Relaxed structures from a DFT study of the reaction GeCl3* + H* → GeCl2* + HCl(g) (elimination from an adsorbed fragment; the group's Cl leaves with the other site's H) at neighbouring atoms of two dimers in one row (Ge-GeCl3 and Ge-H) on otherwise H-covered Ge(001)-2×1

They can include metastable forms and reference structures, such as a clean host or a free molecule. Learned potentials proposed many of the starting structures, and made any amorphous part.

A slab (Cl3Ge113H47), relaxed in r2SCAN+rVV10 with the first 64 atoms held:
163
Lattice="16.001 0 0 0 16.001 0 0 0 27.5" pbc="T T F"
H 2 0.829 6
H 6 0.829 6
H 10.001 0.829 6
H 14.001 0.829 6
H 2 3.171 6
H 6 3.171 6
H 10.001 3.171 6
H 14.001 3.171 6
H 2 4.829 6
H 6 4.829 6
H 10.001 4.829 6
H 14.001 4.829 6
H 2 7.171 6
H 6 7.171 6
H 10.001 7.171 6
H 14.001 7.171 6
H 2 8.83 6
H 6 8.83 6
H 10.001 8.83 6
H 14.001 8.83 6
H 2 11.172 6
H 6 11.172 6
H 10.001 11.172 6
H 14.001 11.172 6
H 2 12.83 6
H 6 12.83 6
H 10.001 12.83 6
H 14.001 12.83 6
H 2 15.172 6
H 6 15.172 6
H 10.001 15.172 6
H 14.001 15.172 6
Ge 2 2 7
Ge 6 2 7
Ge 10.001 2 7
Ge 14.001 2 7
Ge 2 6 7
Ge 6 6 7
Ge 10.001 6 7
Ge 14.001 6 7
Ge 2 10.001 7
Ge 6 10.001 7
Ge 10.001 10.001 7
Ge 14.001 10.001 7
Ge 2 14.001 7
Ge 6 14.001 7
Ge 10.001 14.001 7
Ge 14.001 14.001 7
Ge 0 2 8.414
Ge 4 2 8.414
Ge 8.001 2 8.414
Ge 12.001 2 8.414
Ge 0 6 8.414
Ge 4 6 8.414
Ge 8.001 6 8.414
Ge 12.001 6 8.414
Ge 0 10.001 8.414
Ge 4 10.001 8.414
Ge 8.001 10.001 8.414
Ge 12.001 10.001 8.414
Ge 0 14.001 8.414
Ge 4 14.001 8.414
Ge 8.001 14.001 8.414
Ge 12.001 14.001 8.414
Ge 4.032 0 9.823
Ge 7.968 0 9.823
Ge 12.034 0 9.822
Ge 15.972 0 9.822
Ge 4.028 3.999 9.821
Ge 7.966 4.001 9.824
Ge 12.035 3.999 9.82
Ge 15.971 4.001 9.823
Ge 4.028 8 9.823
Ge 7.966 8.001 9.824
Ge 12.034 8 9.822
Ge 15.972 8.001 9.824
Ge 4.028 12.001 9.821
Ge 7.966 12 9.824
Ge 12.035 12.001 9.82
Ge 15.971 12 9.824
Ge 10.002 0 11.147
Ge 10.003 3.994 11.143
Ge 10 8 11.146
Ge 10.003 12.007 11.143
Ge 2.002 0 11.152
Ge 2 4.001 11.153
Ge 2 8 11.156
Ge 2 11.999 11.153
Ge 6 0 11.322
Ge 14.003 0 11.319
Ge 5.994 3.998 11.32
Ge 14 3.999 11.32
Ge 5.997 8.001 11.322
Ge 14.001 8 11.32
Ge 5.994 12.003 11.32
Ge 14.001 12.002 11.32
Ge 2.002 2 12.515
Ge 10.003 1.998 12.511
Ge 2.003 6 12.519
Ge 10.007 5.996 12.504
Ge 2.004 10.001 12.52
Ge 10.007 10.005 12.503
Ge 2.002 14 12.515
Ge 10.003 14.003 12.511
Ge 5.997 2 12.786
Ge 14.005 1.998 12.782
Ge 5.978 5.998 12.782
Ge 14.003 6 12.782
Ge 5.978 10.003 12.782
Ge 14.003 10.001 12.782
Ge 5.998 14.001 12.786
Ge 14.005 14.002 12.782
Ge 8.107 5.96 14.043
Ge 8.108 10.041 14.043
Ge 0.12 2 14.074
Ge 3.88 2.002 14.078
Ge 8.12 1.999 14.068
Ge 11.886 1.997 14.069
Ge 0.116 5.998 14.072
Ge 3.875 6.005 14.095
Ge 11.883 5.991 14.073
Ge 0.116 10.003 14.072
Ge 3.875 9.995 14.096
Ge 11.883 10.01 14.073
Ge 0.12 14 14.074
Ge 3.881 13.998 14.078
Ge 8.12 14.003 14.069
Ge 11.886 14.003 14.069
Ge 8.768 8.001 15.222
Ge 0.752 0 15.335
Ge 3.248 -0.001 15.337
Ge 8.754 0 15.332
Ge 11.249 0 15.333
Ge 0.751 4 15.337
Ge 3.247 3.999 15.347
Ge 8.76 3.989 15.342
Ge 11.252 3.993 15.335
Ge 0.739 8 15.33
Ge 11.268 8 15.338
Ge 0.751 12.001 15.337
Ge 3.248 12.001 15.347
Ge 8.761 12.012 15.341
Ge 11.252 12.008 15.335
Ge 3.23 8 15.357
H 0.214 -0.001 16.775
H 3.782 0 16.778
H 8.217 0 16.773
H 11.786 0 16.774
H 0.207 3.998 16.775
H 3.779 3.994 16.789
H 8.227 3.988 16.78
H 11.79 4 16.776
H 0.191 7.999 16.767
H 3.725 7.999 16.806
H 11.732 8.001 16.802
H 0.207 12.001 16.776
H 3.779 12.008 16.789
H 8.229 12.011 16.779
H 11.789 12.002 16.776
Ge 7.58 8.004 17.35
Cl 6.254 6.292 17.515
Cl 6.245 9.711 17.501
Cl 8.765 8.015 19.149

A slab (Cl2Ge113H46), relaxed in r2SCAN+rVV10 with the first 64 atoms held:
161
Lattice="16.001 0 0 0 16.001 0 0 0 27.5" pbc="T T F"
H 2 0.829 6
H 6 0.829 6
H 10.001 0.829 6
H 14.001 0.829 6
H 2 3.171 6
H 6 3.171 6
H 10.001 3.171 6
H 14.001 3.171 6
H 2 4.829 6
H 6 4.829 6
H 10.001 4.829 6
H 14.001 4.829 6
H 2 7.171 6
H 6 7.171 6
H 10.001 7.171 6
H 14.001 7.171 6
H 2 8.83 6
H 6 8.83 6
H 10.001 8.83 6
H 14.001 8.83 6
H 2 11.172 6
H 6 11.172 6
H 10.001 11.172 6
H 14.001 11.172 6
H 2 12.83 6
H 6 12.83 6
H 10.001 12.83 6
H 14.001 12.83 6
H 2 15.172 6
H 6 15.172 6
H 10.001 15.172 6
H 14.001 15.172 6
Ge 2 2 7
Ge 6 2 7
Ge 10.001 2 7
Ge 14.001 2 7
Ge 2 6 7
Ge 6 6 7
Ge 10.001 6 7
Ge 14.001 6 7
Ge 2 10.001 7
Ge 6 10.001 7
Ge 10.001 10.001 7
Ge 14.001 10.001 7
Ge 2 14.001 7
Ge 6 14.001 7
Ge 10.001 14.001 7
Ge 14.001 14.001 7
Ge 0 2 8.414
Ge 4 2 8.414
Ge 8.001 2 8.414
Ge 12.001 2 8.414
Ge 0 6 8.414
Ge 4 6 8.414
Ge 8.001 6 8.414
Ge 12.001 6 8.414
Ge 0 10.001 8.414
Ge 4 10.001 8.414
Ge 8.001 10.001 8.414
Ge 12.001 10.001 8.414
Ge 0 14.001 8.414
Ge 4 14.001 8.414
Ge 8.001 14.001 8.414
Ge 12.001 14.001 8.414
Ge 4.03 0 9.821
Ge 7.968 0 9.824
Ge 15.971 0.001 9.822
Ge 4.03 4 9.822
Ge 7.966 4.002 9.824
Ge 12.037 4 9.82
Ge 15.973 4.001 9.823
Ge 4.029 7.999 9.822
Ge 7.968 8.001 9.826
Ge 12.034 8.002 9.825
Ge 15.972 7.999 9.822
Ge 4.029 12.002 9.82
Ge 7.965 12 9.824
Ge 12.034 12 9.823
Ge 15.971 12.002 9.819
Ge 12.034 15.999 9.823
Ge 2 0.004 11.15
Ge 10 -0.001 11.149
Ge 10.003 3.993 11.14
Ge 2 12.004 11.147
Ge 9.996 12.002 11.15
Ge 2.002 4.005 11.153
Ge 2.001 7.998 11.152
Ge 9.998 7.995 11.156
Ge 5.998 0.003 11.318
Ge 14.005 0.004 11.319
Ge 5.996 4.001 11.323
Ge 14.005 3.998 11.318
Ge 5.997 7.992 11.322
Ge 14.005 7.996 11.321
Ge 5.995 12.003 11.319
Ge 14.005 12.007 11.316
Ge 2.003 2.004 12.514
Ge 10.006 1.999 12.508
Ge 2.011 6.002 12.523
Ge 10.011 5.992 12.512
Ge 1.999 10.003 12.507
Ge 10.03 10.005 12.522
Ge 2.001 14.004 12.51
Ge 10.009 13.993 12.519
Ge 6 2.001 12.784
Ge 14.002 2.001 12.785
Ge 5.99 5.999 12.795
Ge 14.005 5.994 12.783
Ge 5.98 9.997 12.774
Ge 14.016 10.005 12.767
Ge 5.995 14.003 12.78
Ge 14.008 14.006 12.779
Ge 0.12 2.005 14.073
Ge 3.883 2.007 14.076
Ge 8.123 2.003 14.059
Ge 11.884 2.008 14.073
Ge 0.12 5.999 14.07
Ge 3.882 6.008 14.103
Ge 8.115 5.96 14.064
Ge 11.892 5.987 14.077
Ge 0.119 10.005 14.065
Ge 3.871 9.998 14.075
Ge 8.093 10.005 14.065
Ge 11.921 10.004 14.074
Ge 0.121 14.005 14.071
Ge 3.88 14.005 14.071
Ge 8.107 14 14.076
Ge 11.896 14.008 14.074
Ge 0.754 0.004 15.332
Ge 3.249 0.005 15.333
Ge 8.753 0.005 15.323
Ge 11.248 0.005 15.33
Ge 0.754 4.002 15.338
Ge 0.739 8.005 15.324
Ge 3.229 8.011 15.35
Ge 8.786 7.996 15.261
Ge 11.287 8.005 15.32
Ge 0.752 12.003 15.329
Ge 3.248 12.004 15.33
Ge 8.757 11.991 15.337
Ge 11.274 12.001 15.328
Ge 3.251 4.001 15.351
Ge 8.75 3.982 15.352
Ge 11.242 3.997 15.352
H 0.216 0 16.773
H 3.785 -0.001 16.774
H 8.213 0.007 16.762
H 11.78 0.003 16.773
H 8.181 3.949 16.771
H 0.207 4 16.775
H 3.782 3.99 16.792
H 11.794 3.994 16.785
H 0.191 8.01 16.761
H 3.725 8.048 16.798
H 11.783 8.016 16.772
H 0.215 12 16.77
H 3.784 12.003 16.772
H 11.804 12.002 16.772
Cl 6.182 6.392 17.293
Ge 7.93 7.734 17.643
Cl 9.44 6.263 18.345

A slab (Cl2Ge113H46), relaxed in r2SCAN+rVV10 with the first 64 atoms held:
161
Lattice="16.001 0 0 0 16.001 0 0 0 27.5" pbc="T T F"
H 2 0.829 6
H 6 0.829 6
H 10.001 0.829 6
H 14.001 0.829 6
H 2 3.171 6
H 6 3.171 6
H 10.001 3.171 6
H 14.001 3.171 6
H 2 4.829 6
H 6 4.829 6
H 10.001 4.829 6
H 14.001 4.829 6
H 2 7.171 6
H 6 7.171 6
H 10.001 7.171 6
H 14.001 7.171 6
H 2 8.83 6
H 6 8.83 6
H 10.001 8.83 6
H 14.001 8.83 6
H 2 11.172 6
H 6 11.172 6
H 10.001 11.172 6
H 14.001 11.172 6
H 2 12.83 6
H 6 12.83 6
H 10.001 12.83 6
H 14.001 12.83 6
H 2 15.172 6
H 6 15.172 6
H 10.001 15.172 6
H 14.001 15.172 6
Ge 2 2 7
Ge 6 2 7
Ge 10.001 2 7
Ge 14.001 2 7
Ge 2 6 7
Ge 6 6 7
Ge 10.001 6 7
Ge 14.001 6 7
Ge 2 10.001 7
Ge 6 10.001 7
Ge 10.001 10.001 7
Ge 14.001 10.001 7
Ge 2 14.001 7
Ge 6 14.001 7
Ge 10.001 14.001 7
Ge 14.001 14.001 7
Ge 0 2 8.414
Ge 4 2 8.414
Ge 8.001 2 8.414
Ge 12.001 2 8.414
Ge 0 6 8.414
Ge 4 6 8.414
Ge 8.001 6 8.414
Ge 12.001 6 8.414
Ge 0 10.001 8.414
Ge 4 10.001 8.414
Ge 8.001 10.001 8.414
Ge 12.001 10.001 8.414
Ge 0 14.001 8.414
Ge 4 14.001 8.414
Ge 8.001 14.001 8.414
Ge 12.001 14.001 8.414
Ge 15.963 0 9.824
Ge 4.032 4.003 9.83
Ge 7.965 4.003 9.83
Ge 12.014 4.007 9.838
Ge 15.963 4.001 9.824
Ge 4.027 7.994 9.815
Ge 7.969 7.998 9.819
Ge 12.053 7.987 9.807
Ge 15.979 7.998 9.819
Ge 4.027 12.008 9.815
Ge 7.969 12.004 9.819
Ge 12.053 12.014 9.806
Ge 15.98 12.003 9.819
Ge 4.032 15.998 9.83
Ge 7.965 15.999 9.83
Ge 12.014 15.994 9.838
Ge 1.995 0.001 11.15
Ge 1.995 3.999 11.149
Ge 10.021 7.966 11.112
Ge 10.021 12.035 11.112
Ge 9.979 4.017 11.186
Ge 2.005 8.002 11.152
Ge 2.005 11.999 11.152
Ge 9.979 15.984 11.186
Ge 13.992 -0.001 11.324
Ge 6.004 4.006 11.339
Ge 13.992 4.001 11.324
Ge 5.99 7.987 11.306
Ge 14.014 7.992 11.311
Ge 5.991 12.013 11.306
Ge 14.014 12.01 11.311
Ge 6.004 15.995 11.339
Ge 10.117 10 12.38
Ge 1.994 2 12.514
Ge 9.99 2 12.53
Ge 1.991 5.999 12.511
Ge 2.03 10.001 12.519
Ge 1.992 14.002 12.511
Ge 9.967 6.032 12.573
Ge 9.967 13.969 12.573
Ge 5.977 10 12.725
Ge 14.045 10.001 12.749
Ge 5.995 2 12.797
Ge 13.993 2 12.787
Ge 5.995 6.014 12.814
Ge 13.993 6.001 12.787
Ge 5.995 13.987 12.814
Ge 13.993 14 12.787
Ge 8.18 10.001 13.79
Ge 11.937 10.001 14.013
Ge 0.112 2 14.074
Ge 3.872 2 14.078
Ge 8.112 2.001 14.092
Ge 11.877 2 14.085
Ge 0.111 6.002 14.073
Ge 3.866 6.003 14.077
Ge 11.878 6.01 14.093
Ge 0.137 10.001 14.059
Ge 3.903 10 14.099
Ge 0.111 13.999 14.073
Ge 3.866 13.998 14.077
Ge 11.879 13.991 14.094
Ge 8.083 6.043 14.188
Ge 8.083 13.958 14.188
Ge 0.744 -0.001 15.334
Ge 3.238 -0.002 15.337
Ge 0.743 4.001 15.334
Ge 3.238 4.001 15.337
Ge 0.75 8.003 15.328
Ge 3.243 7.998 15.347
Ge 11.276 8.048 15.31
Ge 8.777 8.185 15.318
Ge 8.776 11.817 15.317
Ge 0.75 11.998 15.328
Ge 3.243 12.003 15.347
Ge 11.275 11.953 15.31
Ge 8.751 0.004 15.378
Ge 8.751 3.997 15.378
Ge 11.248 4.004 15.352
Ge 11.248 15.997 15.353
H 8.235 0.047 16.825
H 11.793 0.002 16.791
H 0.205 4.001 16.775
H 3.774 4.003 16.779
H 8.236 3.952 16.826
H 11.792 3.999 16.791
H 0.201 8.012 16.764
H 3.758 7.975 16.792
H 11.805 8.096 16.753
H 11.804 11.907 16.752
H 0.201 11.988 16.764
H 3.757 12.027 16.792
H 0.204 15.999 16.774
H 3.774 15.999 16.778
Ge 8.213 10.001 17.01
Cl 6.044 10.001 17.335
Cl 9.104 10.002 19.003

A slab (Cl2Ge113H46), relaxed in r2SCAN+rVV10 with the first 64 atoms held:
161
Lattice="16.001 0 0 0 16.001 0 0 0 27.5" pbc="T T F"
H 2 0.829 6
H 6 0.829 6
H 10.001 0.829 6
H 14.001 0.829 6
H 2 3.171 6
H 6 3.171 6
H 10.001 3.171 6
H 14.001 3.171 6
H 2 4.829 6
H 6 4.829 6
H 10.001 4.829 6
H 14.001 4.829 6
H 2 7.171 6
H 6 7.171 6
H 10.001 7.171 6
H 14.001 7.171 6
H 2 8.83 6
H 6 8.83 6
H 10.001 8.83 6
H 14.001 8.83 6
H 2 11.172 6
H 6 11.172 6
H 10.001 11.172 6
H 14.001 11.172 6
H 2 12.83 6
H 6 12.83 6
H 10.001 12.83 6
H 14.001 12.83 6
H 2 15.172 6
H 6 15.172 6
H 10.001 15.172 6
H 14.001 15.172 6
Ge 2 2 7
Ge 6 2 7
Ge 10.001 2 7
Ge 14.001 2 7
Ge 2 6 7
Ge 6 6 7
Ge 10.001 6 7
Ge 14.001 6 7
Ge 2 10.001 7
Ge 6 10.001 7
Ge 10.001 10.001 7
Ge 14.001 10.001 7
Ge 2 14.001 7
Ge 6 14.001 7
Ge 10.001 14.001 7
Ge 14.001 14.001 7
Ge 0 2 8.414
Ge 4 2 8.414
Ge 8.001 2 8.414
Ge 12.001 2 8.414
Ge 0 6 8.414
Ge 4 6 8.414
Ge 8.001 6 8.414
Ge 12.001 6 8.414
Ge 0 10.001 8.414
Ge 4 10.001 8.414
Ge 8.001 10.001 8.414
Ge 12.001 10.001 8.414
Ge 0 14.001 8.414
Ge 4 14.001 8.414
Ge 8.001 14.001 8.414
Ge 12.001 14.001 8.414
Ge 4.03 -0.001 9.824
Ge 7.964 -0.001 9.825
Ge 15.972 0.001 9.819
Ge 4.037 4.002 9.829
Ge 7.965 4.002 9.829
Ge 12.018 4.002 9.827
Ge 15.968 3.999 9.819
Ge 4.03 7.997 9.821
Ge 7.965 8 9.824
Ge 12.039 7.995 9.814
Ge 15.978 7.999 9.818
Ge 4.033 12.003 9.822
Ge 7.965 12.001 9.825
Ge 12.038 12.007 9.814
Ge 15.979 12.002 9.818
Ge 12.025 15.998 9.828
Ge 1.999 3.996 11.144
Ge 10.007 7.983 11.133
Ge 10.007 12.011 11.137
Ge 9.988 -0.001 11.163
Ge 9.988 4.016 11.17
Ge 2.003 7.999 11.152
Ge 2.006 11.995 11.153
Ge 2 15.998 11.151
Ge 5.998 0.003 11.329
Ge 14.003 0.006 11.312
Ge 6.005 4.014 11.343
Ge 13.994 3.995 11.307
Ge 5.993 7.993 11.322
Ge 14.009 7.993 11.304
Ge 5.997 11.996 11.329
Ge 14.008 12.009 11.302
Ge 1.999 1.999 12.512
Ge 9.996 2.005 12.52
Ge 1.994 5.993 12.506
Ge 2.019 9.997 12.52
Ge 10.049 9.995 12.465
Ge 2.001 13.997 12.513
Ge 9.992 13.991 12.536
Ge 9.98 6.021 12.55
Ge 14.027 10.004 12.739
Ge 5.997 2.004 12.795
Ge 14.001 2.002 12.777
Ge 6.004 6.018 12.824
Ge 13.99 5.99 12.762
Ge 5.98 9.988 12.784
Ge 5.985 13.998 12.793
Ge 14.017 14.008 12.765
Ge 0.096 5.986 14.046
Ge 8.141 9.915 13.98
Ge 0.114 10.006 14.047
Ge 11.932 9.98 14.026
Ge 0.114 1.998 14.068
Ge 3.875 1.999 14.079
Ge 8.119 2.018 14.085
Ge 11.886 2.01 14.071
Ge 3.862 6.001 14.081
Ge 11.89 6.008 14.07
Ge 3.878 9.977 14.118
Ge 0.12 13.998 14.071
Ge 3.871 13.992 14.085
Ge 8.091 14.032 14.12
Ge 11.909 14.021 14.058
Ge 8.118 6.068 14.158
Ge 8.85 11.922 15.161
Ge 0.745 -0.001 15.331
Ge 11.267 0.007 15.338
Ge 0.738 4.001 15.327
Ge 3.233 3.999 15.337
Ge 11.255 4.011 15.335
Ge 0.689 7.993 15.294
Ge 3.167 7.975 15.347
Ge 11.278 8.018 15.32
Ge 0.745 11.993 15.329
Ge 11.341 11.988 15.273
Ge 3.24 15.998 15.338
Ge 8.772 0.028 15.364
Ge 8.757 4.02 15.353
Ge 3.242 11.992 15.353
Ge 8.778 8.08 15.483
H 0.14 7.995 16.731
H 11.891 8.044 16.733
H 3.773 -0.001 16.781
H 8.243 0.025 16.807
H 11.809 0 16.777
H 0.193 4.004 16.765
H 3.762 3.999 16.781
H 8.245 3.978 16.804
H 11.801 4.004 16.774
H 3.565 7.917 16.821
H 0.192 11.988 16.764
H 3.766 12.011 16.797
H 11.757 11.972 16.752
H 0.205 15.998 16.771
Cl 5.932 8.97 17.289
Cl 8.361 11.405 17.377
Ge 8.09 8.892 17.822

A slab (Cl2Ge113H46), relaxed in r2SCAN+rVV10 with the first 64 atoms held:
161
Lattice="16.001 0 0 0 16.001 0 0 0 27.5" pbc="T T F"
H 2 0.829 6
H 6 0.829 6
H 10.001 0.829 6
H 14.001 0.829 6
H 2 3.171 6
H 6 3.171 6
H 10.001 3.171 6
H 14.001 3.171 6
H 2 4.829 6
H 6 4.829 6
H 10.001 4.829 6
H 14.001 4.829 6
H 2 7.171 6
H 6 7.171 6
H 10.001 7.171 6
H 14.001 7.171 6
H 2 8.83 6
H 6 8.83 6
H 10.001 8.83 6
H 14.001 8.83 6
H 2 11.172 6
H 6 11.172 6
H 10.001 11.172 6
H 14.001 11.172 6
H 2 12.83 6
H 6 12.83 6
H 10.001 12.83 6
H 14.001 12.83 6
H 2 15.172 6
H 6 15.172 6
H 10.001 15.172 6
H 14.001 15.172 6
Ge 2 2 7
Ge 6 2 7
Ge 10.001 2 7
Ge 14.001 2 7
Ge 2 6 7
Ge 6 6 7
Ge 10.001 6 7
Ge 14.001 6 7
Ge 2 10.001 7
Ge 6 10.001 7
Ge 10.001 10.001 7
Ge 14.001 10.001 7
Ge 2 14.001 7
Ge 6 14.001 7
Ge 10.001 14.001 7
Ge 14.001 14.001 7
Ge 0 2 8.414
Ge 4 2 8.414
Ge 8.001 2 8.414
Ge 12.001 2 8.414
Ge 0 6 8.414
Ge 4 6 8.414
Ge 8.001 6 8.414
Ge 12.001 6 8.414
Ge 0 10.001 8.414
Ge 4 10.001 8.414
Ge 8.001 10.001 8.414
Ge 12.001 10.001 8.414
Ge 0 14.001 8.414
Ge 4 14.001 8.414
Ge 8.001 14.001 8.414
Ge 12.001 14.001 8.414
Ge 4.03 0 9.821
Ge 7.969 0 9.824
Ge 15.971 0.001 9.821
Ge 4.03 4 9.822
Ge 7.966 4.002 9.824
Ge 12.038 4 9.82
Ge 15.973 4.001 9.823
Ge 4.03 7.999 9.822
Ge 7.968 8.001 9.826
Ge 12.034 8.001 9.825
Ge 15.972 7.999 9.822
Ge 4.03 12.002 9.82
Ge 7.965 12 9.824
Ge 12.033 12 9.823
Ge 15.971 12.002 9.819
Ge 12.034 15.999 9.823
Ge 2.001 0.004 11.149
Ge 10.001 -0.001 11.149
Ge 10.003 3.993 11.14
Ge 2 12.004 11.147
Ge 2.002 4.005 11.153
Ge 2.001 7.998 11.152
Ge 9.999 7.995 11.156
Ge 9.996 12.002 11.15
Ge 5.998 0.003 11.318
Ge 14.004 0.004 11.319
Ge 5.996 4.001 11.323
Ge 14.005 3.998 11.318
Ge 5.997 7.992 11.322
Ge 14.005 7.996 11.32
Ge 5.995 12.003 11.32
Ge 14.005 12.007 11.316
Ge 2.003 2.004 12.514
Ge 10.007 1.999 12.508
Ge 2.011 6.002 12.523
Ge 10.011 5.992 12.512
Ge 1.999 10.003 12.507
Ge 10.029 10.005 12.523
Ge 2 14.004 12.509
Ge 10.009 13.993 12.519
Ge 6 2.001 12.784
Ge 14.002 2.001 12.785
Ge 5.991 5.999 12.795
Ge 14.005 5.994 12.783
Ge 5.981 9.998 12.775
Ge 14.015 10.005 12.768
Ge 5.996 14.003 12.781
Ge 14.007 14.006 12.779
Ge 0.12 2.005 14.073
Ge 3.883 2.007 14.076
Ge 8.124 2.002 14.058
Ge 11.884 2.008 14.073
Ge 0.12 5.999 14.07
Ge 3.882 6.008 14.102
Ge 8.116 5.962 14.064
Ge 11.891 5.987 14.077
Ge 0.119 10.005 14.064
Ge 3.872 9.998 14.074
Ge 8.093 10.006 14.066
Ge 11.92 10.004 14.075
Ge 0.121 14.005 14.07
Ge 3.88 14.005 14.071
Ge 8.108 13.998 14.076
Ge 11.896 14.007 14.075
Ge 0.754 0.004 15.332
Ge 3.249 0.004 15.333
Ge 8.753 0.004 15.322
Ge 11.248 0.005 15.33
Ge 0.755 4.003 15.337
Ge 0.739 8.005 15.324
Ge 3.229 8.011 15.349
Ge 8.784 7.997 15.264
Ge 11.285 8.005 15.32
Ge 0.752 12.003 15.328
Ge 3.248 12.004 15.329
Ge 8.754 11.991 15.342
Ge 11.272 12.001 15.329
Ge 3.251 4.002 15.351
Ge 8.749 3.983 15.351
Ge 11.241 3.997 15.352
H 0.216 0 16.773
H 3.785 -0.001 16.774
H 8.214 0.008 16.761
H 11.78 0.004 16.773
H 8.182 3.947 16.771
H 0.208 4 16.775
H 3.782 3.99 16.792
H 11.794 3.993 16.785
H 0.191 8.01 16.761
H 3.725 8.048 16.798
H 11.785 8.016 16.771
H 0.215 12 16.769
H 3.783 12.003 16.771
H 11.807 12.002 16.771
Cl 6.178 6.401 17.285
Ge 7.927 7.74 17.648
Cl 9.441 6.268 18.34
